{"formula": "Sr3OsO6", "sg": "P-1", "xc": "hybrid DFT (HSE06)", "calculated direct band gap [eV]": 1.08}
{"formula": "PbY2O5", "sg": "Pbam", "xc": "hybrid DFT (HSE06)", "calculated direct band gap [eV]": 2.55, "calculated Eg (with SOC) [eV]": 2.45, "calculated minimum vertical band gap in the presence of SOC [eV]": 2.58}